Simulation summary

Task: estimate the HSE06 hybrid DFT result for a neutral rhodium-on-aluminum antisite defect in Hf3RhCoCuAl3 in P-6 (27-atom cell, from the pure elements) (remark: doubtful: it includes the strain energy of another functional's geometry).
Answer: formation enthalpy -0.03 eV

Task: estimate the N12 result for a neutral carbon vacancy defect in Y2PtNiC in P4/mmm (30-atom cell, from the pure elements).
Answer: formation enthalpy 0.30 eV

Task: estimate the r2SCAN meta-GGA result for a neutral ruthenium vacancy defect (next to 9 Al, 4 Ni and 1 Ru) in Ru3NiAl6 in Amm2 (30-atom cell, from the pure elements).
Answer: formation enthalpy 1.69 eV

Q: What does r2SCAN meta-GGA give for a neutral gallium vacancy defect in InGaNAs in Pmm2 (32-atom cell, from the pure elements)?
A: The formation enthalpy is 1.71 eV.